First-principles data

crystal  space group  case  functional  remark  result
the reaction SiI2* → SiI* + I* on Si-terminated C54-TiSi2(111) precovered with 17.6 Si per nm²  -  1.36 nm² cell  RPBE//rev-vdW-DF2  the layer has a lower arrangement that the search missed; the surface itself rearranges; the layer rearranges into a lower form than its reference; the search may have missed a lower arrangement of the layer  transition-state level on the energy profile, with the gas-phase reactant as zero -1.57 eV
amorphous In-Ga-Zn oxide (In:Ga:Zn = 1:1:2)  -  O atom (bonded to 3 In and 1 Zn; 3.00 Å from the defect) at an O vacancy (charge 0; the missing O was bonded to 3 In and 1 Zn; nearest metals In at 1.8 Å, Zn at 1.8 Å, In at 2.2 Å, In at 2.9 Å and Zn at 3.7 Å)  DFT-r2SCAN  such values missed their lab check; a learned potential made the glass  ¹⁷O C_Q -1.71 MHz; EFG asymmetry parameter η 0.36
clean (110) surface of molybdenum  -  reaction SiH3(NiPr2) → SiH3* + NiPr2* (SiH3(NiPr2) = (diisopropylamino)silane) at a full inhibitor layer of butanethiol (bound by BuSH → C4H9S* + ½ H2; 5.9 per nm²), 1.54 nm² surface unit cell, gas-phase pressure of 10 Pa  transition-state theory on optB88-vdW//r2SCAN+rVV10  not checked against measurements; a structure isn't fully relaxed; from a constrained structure, not a true saddle; the final products' energy is unknown; the inhibitors move aside, over an unknown barrier; with estimated vibrations  log10(net TOF / s⁻¹) at 150 °C, without competing reactions -70.7; log10(net TOF / s⁻¹) at 250 °C, without competing reactions -57.5; log10(net TOF / s⁻¹) at 350 °C, without competing reactions -48.5
fcc Cu(111) / C54 TiSi2(001) junction  -  stack reads bottom to top, 13-to-4 surface-cell matching with strain ≤ 2.4%, crystal-to-crystal rotation of close-packed rows 15°, lattice constants a < b < c  LAK + Landauer transport  the same calculation in r2SCAN missed its lab check on sharp joins of pure metals; an idealized interface  RA product 1.88 fΩ m²; mean reflection coefficient for electrons arriving from the bottom Cu layer 72.2 %; mean reflection probability, electrons incident from upper TiSi$_2$ 43.9 %; area-normalised Landauer conductance, G/A 0.3089 ×10¹⁵ S/m²
zinc blende gallium monoarsenide  F$\bar{4}$3m  Zn on the Ga site (Zn$_{Ga}$), charge -1, atom: As with 3 Ga at 2.43 Å and 1 Zn at 2.44 Å, 2.4 Å from the defect  r2SCAN ΔSCF  such values missed their lab check; one k-point can split like atoms by about 0.3 eV  E$_B$(As 3d) − E$_B$(As 3d, perfect crystal) -0.52 eV; initial-state As 3d binding-energy shift with respect to the pristine crystal -0.55 eV; final-state relaxation contribution to the As 3d BE shift from the perfect-lattice value 0.03 eV
gaseous tris(dimethylamido)antimony (Sb(NMe2)3)  -  C atom (bonded to 3 H and N; one of 6 alike), free molecule  r2SCAN on r2SCAN+rVV10 geometries  -  atoms-in-molecules (AIM) charge on C in the ground state 0.32 e; Bader charge on C in the core-hole state, including the charge of the hole -0.77 e; spread of initial-state C 1s binding-energy shifts over like sites (maximum minus minimum) 0.17 eV
wurtzite aluminium nitride  -  Ge-O pair (Ge$_{Al}$–O$_{N}$), charge 0, atom: O with 3 Al at 1.79 to 1.81 Å, part of the defect  HSE06 ΔSCF on r2SCAN geometries  such values missed their lab check  O 1s core-level shift with respect to O_N in the +1 charge state -2.56 eV
bare W(110)  -  dicarbonyl(methylcyclopentadienyl)(nitrosyl)molybdenum adsorbed on a full inhibitor layer of butanethiol (bound by BuSH → C4H9* + S* + ½ H2; 2.7 per nm²), 1.48 nm² cell  transition-state theory on rev-vdW-DF2//r2SCAN+rVV10  not checked against measurements; with estimated vibrations  Arrhenius E$_a$ for molecular desorption at 250 °C 0.58 eV; log10 of the rate coefficient for molecular desorption in s⁻¹ at 150 °C 11.0; log10 of the rate coefficient for molecular desorption in s⁻¹ at 250 °C 12.3
the gas-phase dissociative ionization e⁻ + GeCl2I → GeClI⁺ + Cl + 2 e⁻  -  -  B2GP-PLYP-D3(BJ)//ωB97X-D3(BJ)  not checked against measurements  thermochemical reaction threshold ΔE(0 K) 11.44 eV
regular Zn–O bond near the interface between amorphous InGaZnO$_4$ and amorphous SiO$_2$ on top of it  -  0.6 Å into the amorphous SiO2 from interface 1, total charge 0, reaction: Zn-O + HCl → Zn-Cl + H-O  r2SCAN + transition-state theory with a kT/h prefactor  one path at one site in one model; not checked against measurements  base-10 logarithm of the zero-point-corrected forward rate in s⁻¹ at 125 °C -20.3; base-10 logarithm of the zero-point-corrected forward rate in s⁻¹ at 400 °C -6.5; log10 of the reverse-reaction rate per second with zero-point vibrational energy correction, 125 °C 8.8; log10 of the reverse-reaction rate per second with zero-point vibrational energy correction, 400 °C 10.7
zircon (ZrSiO$_4$)  -  oxygen–zirconium divacancy (V$_{O}$–V$_{Zr}$), lowest-energy configuration for each charge state  DFT-HSE06  not checked against measurements  algebraically smallest eigenvalue of P$_{ij}$, the elastic dipole tensor, in the 0 charge state (positive if the crystal expands) -3.7 eV; intermediate eigenvalue of the elastic dipole tensor in charge state 0 (positive for lattice expansion) 11.1 eV; highest principal component of the elastic dipole tensor, P$_{max}$ (charge state 0, positive for expansion of the host) 22.6 eV
MoNi$_3$  Pmmn  with b the longer of the a and b axes  PBEsol + Boltzmann transport  the same calculation in r2SCAN missed its lab check  electron mean free path λ along a at 295 K, from the ρλ product and the phonon-limited resistivity 4.38 nm; electron mean free path λ along b at 295 K, from the ρλ product and the phonon-limited resistivity 4.97 nm; phonon-limited electron mean free path at 295 K along the c axis, calculated as ρλ divided by the phonon-limited resistivity 4.75 nm; electron mean free path along [100], weighted by contribution to the current, at 295 K 5.22 nm; current-weighted electron mean free path along the b axis at 295 K 5.37 nm; λ$_e$ along c (current-weighted, T = 295 K) 5.93 nm